First-principles data

first transition state in the aqueous cleavage of the Si-N bond of Si(SiH3)3-NHSiH3 (a cluster model of silicon-rich nitride) by HF2⁻, 3 further explicit waters, etchant at 1 mol/L, associative path; at this point: Si-F forms and H transfer | ωB97M-V/SMD//B3LYP-D4 | Si-N Wiberg bond order (bond to the leaving group) 0.58 | IAO net charge q(Si) of the central atom 0.41 e | IAO-derived partial atomic charge on the N being displaced -1.04 e | forming-bond Si–F Wiberg index 0.19
TS1 of Si-N scission by H₃PO₄(aq) (silicon nitride modeled as the cluster Si(NH₂)₃-NH₂), 4 further explicit waters, etchant at 1 mol/L, associative path; at this point: Si-O forms | ωB97M-V/SMD//B3LYP-D4 | Si-N Wiberg bond order (bond to the leaving group) 0.88 | IAO net charge q(Si) of the central atom 1.78 e | IAO-derived partial atomic charge on the N being displaced -1.04 e | forming-bond Si–O Wiberg index 0.06
TS2 (aqueous Si–N cleavage by H₂F₃⁻, Si(CH₃)₂(NH₂)-NHSiH₃ cluster model of SiCN), 3 further explicit waters, etchant at 1 mol/L, associative path; at this point: H transfer | ωB97M-V/SMD//B3LYP-D4 | Si-N Wiberg bond order (bond to the leaving group) 0.64 | IAO net charge q(Si) of the central atom 1.62 e | IAO-derived partial atomic charge on the N being displaced -1.03 e
fifth transition state in the aqueous cleavage of the Si-N bond of Si(NH2)3-NHSiH3 (a cluster model of silicon nitride) by HF with H3PO4, 3 further explicit waters, etchant at 1 mol/L, its parts already together, associative path; at this point: Si-N breaks | ωB97M-V/SMD//B3LYP-D4 | Si-N Wiberg bond order (bond to the leaving group) 0.04 | IAO net charge q(Si) of the central atom 1.87 e | IAO-derived partial atomic charge on the N being displaced -1.03 e
the fifth transition state in the aqueous cleavage of the Si-N bond of Si(SiH3)2(NH2)-NHSiH3 (a cluster model of silicon-rich nitride) by water (helped by H3PO4), 3 further explicit waters, etchant at 1 mol/L, associative path; at this point: Si-O breaks | ωB97M-V/SMD//B3LYP-D4 | Si-N Wiberg bond order (bond to the leaving group) 0.46 | IAO net charge q(Si) of the central atom 0.99 e | IAO-derived partial atomic charge on the N being displaced -0.92 e
second transition state (TS2) for breaking the Si-N bond of the Si3N4 model cluster Si(OH)₃-NHSiH₃ with H₃PO₄ in water, 6 further explicit waters, etchant at 1 mol/L, associative path; at this point: Si-N breaks | ωB97M-V/SMD//B3LYP-D4 | Si-N Wiberg bond order (bond to the leaving group) 0.16 | IAO net charge q(Si) of the central atom 1.89 e | IAO-derived partial atomic charge on the N being displaced -0.99 e
the sixth transition state in the aqueous cleavage of the Si-N bond of Si(NH2)2(OH)-NHSiH3 (a cluster model of silicon nitride) by H3PO4, 6 further explicit waters, etchant at 1 mol/L, associative path; at this point: Si-N breaks | ωB97M-V/SMD//B3LYP-D4 | Si-N Wiberg bond order (bond to the leaving group) 0.06 | IAO net charge q(Si) of the central atom 1.82 e | IAO-derived partial atomic charge on the N being displaced -1.02 e
transition state in the aqueous cleavage of the Si-N bond of Si(CH3)3-NHSiH3 (a cluster model of SiCN) by HF with H3PO4, 3 further explicit waters, etchant at 1 mol/L, its parts already together, direct path with no adduct; at this point: Si-F forms, Si-N breaks and H transfer | ωB97M-V/SMD//B3LYP-D4 | Si-N Wiberg bond order (bond to the leaving group) 0.52 | IAO net charge q(Si) of the central atom 1.49 e | IAO-derived partial atomic charge on the N being displaced -0.92 e | forming-bond Si–F Wiberg index 0.10
the second transition state in the aqueous cleavage of the Si-N bond of Si(CH3)3-NHSiH3 (a cluster model of SiCN) by F⁻ with NH4⁺, 3 further explicit waters, etchant at 1 mol/L, its parts already together, associative path; at this point: Si-N breaks | ωB97M-V/SMD//B3LYP-D4 | Si-N Wiberg bond order (bond to the leaving group) 0.09 | IAO net charge q(Si) of the central atom 1.58 e | IAO-derived partial atomic charge on the N being displaced -1.02 e
the fourth intermediate in the aqueous cleavage of the Si-N bond of SiF3-NHSiH3 (a cluster model of silicon nitride) by HF2⁻ with NH4⁺, 3 further explicit waters, etchant at 1 mol/L, its parts already together, associative path; at this point: adduct | ωB97M-V/SMD//B3LYP-D4 | Si-N Wiberg bond order (bond to the leaving group) 0.42 | IAO net charge q(Si) of the central atom 1.96 e | IAO-derived partial atomic charge on the N being displaced -0.94 e | Wiberg bond index of the newly formed Si–O bond 0.52
the first transition state in the aqueous cleavage of the Si-N bond of Si(OH)3-N(CH3)SiH3 (a cluster model of SiCN) by F⁻, 3 further explicit waters, etchant at 1 mol/L, associative path; at this point: Si-F forms | ωB97M-V/SMD//B3LYP-D4 | Si-N Wiberg bond order (bond to the leaving group) 0.73 | IAO net charge q(Si) of the central atom 1.85 e | IAO-derived partial atomic charge on the N being displaced -1.02 e | forming-bond Si–F Wiberg index 0.21
second TS in the cleavage of the Si-N bond of Si(OH)F₂-NHSiH₃ by HF with H₃PO₄ in water (cluster model of Si₃N₄), 3 further explicit waters, etchant at 1 mol/L, its parts already together, associative path; at this point: H transfer | ωB97M-V/SMD//B3LYP-D4 | Si-N Wiberg bond order (bond to the leaving group) 0.64 | IAO net charge q(Si) of the central atom 1.98 e | IAO-derived partial atomic charge on the N being displaced -1.09 e